DFT results

compound, space group, system, method, remark, result, experiment
tin sulfide Sn2S3, -, "Sb replacing S (Sb_S) (2-fold site) in a sheet, 1 in every 18 substituted", HSE06, -, calculated widest gap near the Fermi level 0.578 eV; calculated gap between filled and empty levels 0.000 eV, -
MnSb2S4, "P-1, #2", -, B1WC, not the ground state, calculated widest gap near the Fermi level 1.735 eV; calculated gap between filled and empty levels 1.735 eV; largest spin moment on one atom 4.420 μB, "MnSb2S4 (phase not stated): band gap = 1.0 eV (600 to 750 K, thermal gap, electrical conductivity)"